LaVI$_5$O$_{16}$ (P2$_1$/c); r2SCAN0; calculated VBM–CBM gap: 4.98 eV
NaMnF$_3$ (Pnma); PBE+D3; E$_{form}$: -2.53 eV atom⁻¹